DFT results

Q: What does r2SCAN+rVV10 give for CuTeSe4 in P2/c?
A: The electronic density of states at the Fermi level N(EF) is 0.45 per eV per atom.

Q: What does r2SCAN+rVV10 give for Sr2Sb2Te in I4/mmm?
A: The electronic density of states at the Fermi level N(EF) is 0.19 per eV per atom.

Q: What does r2SCAN give for AlB2-type hafnium diboride?
A: The electronic density of states at the Fermi level N(EF) is 0.088 per eV per atom.

Q: What does r2SCAN give for SrNi₆Al₁₂ in R3̄m, no. 166?
A: The electronic density of states at the Fermi level N(EF) is 0.29 per eV per atom.

Task: estimate the r2SCAN result for Mg5Sn6 in Immm.
Answer: electronic density of states at the Fermi level N(EF) 0.38 per eV per atom

Task: estimate the r2SCAN result for Pt5ZnAl2 in Cmmm.
Answer: electronic density of states at the Fermi level N(EF) 0.14 per eV per atom

Q: What does r2SCAN give for Cs₂BaZn₃F₁₂ in R3̄m, no. 166?
A: The electronic density of states at the Fermi level N(EF) is 0.23 per eV per atom.

Q: What does r2SCAN give for SrTiPd₂ in P4/mmm, no. 123?
A: The electronic density of states at the Fermi level N(EF) is 0.72 per eV per atom.